Calculated properties

- LaNi2PC in Cmcm: AM05 density of states within about 0.2 eV of the Fermi level 0.809 states/eV per atom
- AgZrSe2 in P-3m1: r2SCAN-L density of states within about 0.2 eV of the Fermi level 0.482 states/eV per atom, mean Fermi velocity 4.409 10⁵ m/s
- CaLaNiCu in Amm2, -3% uniaxial strain along [001]: r2SCAN density of states within about 0.2 eV of the Fermi level 0.715 states/eV per atom, mean Fermi velocity 3.562 10⁵ m/s, energy relative to the unstrained cell 2.167 meV/atom, uniaxial stress, positive in tension -1.081 GPa
- Ta2RuV2N5 in P3m1: PBEsol density of states within about 0.2 eV of the Fermi level 0.362 states/eV per atom
- YRuRh2C in P4/mmm: LDA density of states within about 0.2 eV of the Fermi level 0.647 states/eV per atom
- CaCu3Si in I4mm: mBEEF density of states within about 0.2 eV of the Fermi level 0.401 states/eV per atom
- Ni3AuSn2 in P6/mmm: HSE06 density of states within about 0.2 eV of the Fermi level 0.407 states/eV per atom
- Zn3In in I4/mmm, on the lattice of Pd3In: WC density of states within about 0.2 eV of the Fermi level 0.289 states/eV per atom
- MgScIrNi in F-43m: WC density of states within about 0.2 eV of the Fermi level 0.377 states/eV per atom, mean Fermi velocity 4.190 10⁵ m/s
- Ti3Ir2PdGaAl2 in Amm2: r2SCAN density of states within about 0.2 eV of the Fermi level 0.264 states/eV per atom
- CdY4Zn2Al in R-3m: LDA density of states within about 0.2 eV of the Fermi level 0.923 states/eV per atom
- CaCo2SiSb in I4mm, +1.2% biaxial strain in the (001) plane: rMS-RPBEl density of states within about 0.2 eV of the Fermi level 0.595 states/eV per atom